DFT results

rutile titanium(IV) oxide, copper at the titanium position (Cu_Ti), charge -1, spin 1, about D2h symmetry, nucleus: Ti with 6 O at 1.92 to 2.00 Å, 3.54 Å from the atom with the most spin, mean of 4 alike by r2SCAN on HSE06 geometries (remark: not checked against measurements) -> ⁴⁷Ti quadrupolar coupling constant -19.4 MHz